Computed values

| formula | system | functional | remark | result |
|---|---|---|---|---|
| isolated neutral Nb–W diatomic system | lowest electronic state found, relative to the separate atoms | scalar-relativistic PBE0 | not checked against measurements; lacks spin-orbit coupling, which matters here | interaction energy at a separation of 1.8 Å -1.674 eV; interaction energy at a separation of 2 Å -3.339 eV |
| isolated neutral K–Ir diatomic system | lowest electronic state found, relative to the separate atoms | scalar-relativistic MP2 | not checked against measurements; lacks spin-orbit coupling, which matters here | interaction energy at a separation of 2 Å -0.087 eV; interaction energy at a separation of 2.2 Å -1.002 eV |
| isolated neutral Ni–Xe diatomic system | lowest electronic state found, relative to the separate atoms | scalar-relativistic CCSD(T) | not checked against measurements | interaction energy at a separation of 2.4 Å 0.392 eV; interaction energy at a separation of 2.6 Å 0.230 eV |
| isolated neutral Zn–La diatomic system | lowest electronic state found, relative to the separate atoms | scalar-relativistic MP2 | not checked against measurements; less sure, as one determinant describes the pair poorly | interaction energy at a separation of 2 Å 3.717 eV; interaction energy at a separation of 2.2 Å 1.598 eV |
| isolated neutral Sc–In diatomic system | lowest electronic state found, relative to the separate atoms | scalar-relativistic CCSD(T) | not checked against measurements | interaction energy at a separation of 0.3 Å 6938.4 eV; interaction energy at a separation of 0.35 Å 4673.7 eV; interaction energy at a separation of 0.4 Å 3278.7 eV; interaction energy at a separation of 0.45 Å 2374.8 eV; interaction energy at a separation of 0.5 Å 1770.1 eV; interaction energy at a separation of 0.6 Å 1017.9 eV |
| an isolated pair of neutral Fe and Au atoms | lowest electronic state found, relative to the separate atoms | scalar-relativistic ωB97M-V | not checked against measurements | interaction energy at a separation of 0.8 Å 430.3 eV; interaction energy at a separation of 0.9 Å 256.9 eV; interaction energy at a separation of 1 Å 158.2 eV; interaction energy at a separation of 1.1 Å 99.93 eV; interaction energy at a separation of 1.2 Å 64.41 eV; interaction energy at a separation of 1.3 Å 41.67 eV |
| an isolated pair of neutral S and Pb atoms | lowest electronic state found, relative to the separate atoms | scalar-relativistic LDA | not checked against measurements; lacks spin-orbit coupling, which matters here | interaction energy at a separation of 1 Å 151.0 eV; interaction energy at a separation of 1.1 Å 97.61 eV; interaction energy at a separation of 1.2 Å 63.43 eV; interaction energy at a separation of 1.3 Å 40.66 eV; interaction energy at a separation of 1.4 Å 25.12 eV; interaction energy at a separation of 1.5 Å 14.42 eV |
| an isolated pair of neutral Pd and Cd atoms | lowest electronic state found, relative to the separate atoms | scalar-relativistic r2SCAN | not checked against measurements | interaction energy at a separation of 0.35 Å 8605.6 eV; interaction energy at a separation of 0.4 Å 5913.6 eV; interaction energy at a separation of 0.45 Å 4250.3 eV; interaction energy at a separation of 0.5 Å 3153.7 eV; interaction energy at a separation of 0.6 Å 1800.8 eV; interaction energy at a separation of 0.7 Å 1027.0 eV |
| isolated neutral Ca–V diatomic system | lowest electronic state found, relative to the separate atoms | scalar-relativistic LDA | not checked against measurements | interaction energy at a separation of 1.1 Å 44.93 eV; interaction energy at a separation of 1.2 Å 28.48 eV; interaction energy at a separation of 1.3 Å 17.67 eV; interaction energy at a separation of 1.4 Å 10.63 eV; interaction energy at a separation of 1.5 Å 6.156 eV; interaction energy at a separation of 1.6 Å 3.371 eV |
| an isolated pair of neutral Ne and Zr atoms | lowest electronic state found, relative to the separate atoms | scalar-relativistic r2SCAN | not checked against measurements | interaction energy at a separation of 0.5 Å 830.0 eV; interaction energy at a separation of 0.6 Å 472.5 eV; interaction energy at a separation of 0.7 Å 270.9 eV |
| an isolated pair of neutral B and C atoms | lowest electronic state found, relative to the separate atoms | scalar-relativistic Hartree-Fock | not checked against measurements | interaction energy at a separation of 0.25 Å 508.7 eV; interaction energy at a separation of 0.3 Å 339.4 eV; interaction energy at a separation of 0.35 Å 236.2 eV; interaction energy at a separation of 0.4 Å 170.8 eV; interaction energy at a separation of 0.45 Å 127.8 eV; interaction energy at a separation of 0.5 Å 98.32 eV |
| an isolated pair of neutral Li and Os atoms | lowest electronic state found, relative to the separate atoms | scalar-relativistic ωB97M-V | not checked against measurements | interaction energy at a separation of 0.125 Å 9475.8 eV; interaction energy at a separation of 0.15 Å 6741.1 eV; interaction energy at a separation of 0.2 Å 3719.2 eV; interaction energy at a separation of 0.25 Å 2261.3 eV; interaction energy at a separation of 0.3 Å 1479.7 eV; interaction energy at a separation of 0.35 Å 1012.4 eV |
| isolated neutral Mg–Pd diatomic system | lowest electronic state found, relative to the separate atoms | scalar-relativistic MP2 | not checked against measurements | interaction energy at a separation of 2 Å -0.910 eV; interaction energy at a separation of 2.2 Å -1.426 eV |
| isolated neutral Kr–Pd diatomic system | lowest electronic state found, relative to the separate atoms | scalar-relativistic ωB97M-V | not checked against measurements | interaction energy at a separation of 2.2 Å 0.396 eV; interaction energy at a separation of 2.4 Å -0.034 eV |
| isolated neutral O–Ni diatomic system | lowest electronic state found, relative to the separate atoms | scalar-relativistic r2SCAN | not checked against measurements | interaction energy at a separation of 0.9 Å 39.52 eV; interaction energy at a separation of 1 Å 21.00 eV; interaction energy at a separation of 1.1 Å 9.541 eV; interaction energy at a separation of 1.2 Å 2.669 eV; interaction energy at a separation of 1.3 Å -1.237 eV; interaction energy at a separation of 1.4 Å -3.277 eV |
| an isolated pair of neutral S and Sb atoms | lowest electronic state found, relative to the separate atoms | scalar-relativistic PBE0 | not checked against measurements | interaction energy at a separation of 1.2 Å 60.42 eV; interaction energy at a separation of 1.3 Å 39.74 eV; interaction energy at a separation of 1.4 Å 25.12 eV; interaction energy at a separation of 1.5 Å 14.88 eV; interaction energy at a separation of 1.6 Å 7.858 eV; interaction energy at a separation of 1.8 Å 0.113 eV |
| isolated neutral H–Mo diatomic system | lowest electronic state found, relative to the separate atoms | scalar-relativistic ωB97M-V | not checked against measurements | interaction energy at a separation of 1.2 Å 0.924 eV; interaction energy at a separation of 1.3 Å -0.592 eV; interaction energy at a separation of 1.4 Å -1.539 eV |
| isolated neutral Ar–Rb diatomic system | lowest electronic state found, relative to the separate atoms | scalar-relativistic CCSD(T) | not checked against measurements | interaction energy at a separation of 2.6 Å 0.744 eV; interaction energy at a separation of 2.8 Å 0.381 eV; interaction energy at a separation of 3 Å 0.203 eV; interaction energy at a separation of 3.25 Å 0.102 eV; interaction energy at a separation of 3.5 Å 0.057 eV |
| isolated neutral P–Cu diatomic system | lowest electronic state found, relative to the separate atoms | scalar-relativistic Hartree-Fock | not checked against measurements | interaction energy at a separation of 1.1 Å 37.04 eV; interaction energy at a separation of 1.2 Å 24.41 eV; interaction energy at a separation of 1.3 Å 16.17 eV; interaction energy at a separation of 1.4 Å 10.56 eV; interaction energy at a separation of 1.5 Å 6.759 eV; interaction energy at a separation of 1.6 Å 4.176 eV |
| isolated neutral B–Ta diatomic system | lowest electronic state found, relative to the separate atoms | scalar-relativistic MP2 | not checked against measurements | interaction energy at a separation of 0.15 Å 10708.4 eV; interaction energy at a separation of 0.2 Å 5892.1 eV; interaction energy at a separation of 0.25 Å 3574.6 eV; interaction energy at a separation of 0.35 Å 1579.5 eV; interaction energy at a separation of 0.4 Å 1097.3 eV; interaction energy at a separation of 0.45 Å 779.6 eV |
| isolated neutral Ru–Te diatomic system | lowest electronic state found, relative to the separate atoms | scalar-relativistic Hartree-Fock | not checked against measurements | interaction energy at a separation of 0.35 Å 8768.4 eV; interaction energy at a separation of 0.4 Å 6045.4 eV; interaction energy at a separation of 0.45 Å 4366.2 eV; interaction energy at a separation of 0.5 Å 3252.7 eV; interaction energy at a separation of 0.6 Å 1865.7 eV; interaction energy at a separation of 0.7 Å 1075.6 eV |
| isolated neutral Be–Sn diatomic system | lowest electronic state found, relative to the separate atoms | scalar-relativistic r2SCAN | not checked against measurements | interaction energy at a separation of 0.4 Å 812.4 eV; interaction energy at a separation of 0.45 Å 601.2 eV; interaction energy at a separation of 0.5 Å 458.3 eV; interaction energy at a separation of 0.6 Å 274.3 eV; interaction energy at a separation of 0.7 Å 165.0 eV; interaction energy at a separation of 0.8 Å 101.6 eV |
| isolated neutral F–Ge diatomic system | lowest electronic state found, relative to the separate atoms | scalar-relativistic LDA | not checked against measurements | interaction energy at a separation of 0.45 Å 778.6 eV; interaction energy at a separation of 0.5 Å 567.9 eV; interaction energy at a separation of 0.6 Å 321.1 eV; interaction energy at a separation of 0.7 Å 192.1 eV; interaction energy at a separation of 0.8 Å 114.4 eV; interaction energy at a separation of 0.9 Å 64.57 eV |
| an isolated pair of neutral Ne and Ba atoms | lowest electronic state found, relative to the separate atoms | scalar-relativistic ωB97M-V | not checked against measurements | interaction energy at a separation of 0.6 Å 623.9 eV; interaction energy at a separation of 0.7 Å 385.7 eV; interaction energy at a separation of 0.8 Å 236.8 eV; interaction energy at a separation of 0.9 Å 146.5 eV; interaction energy at a separation of 1 Å 93.12 eV; interaction energy at a separation of 1.1 Å 61.27 eV |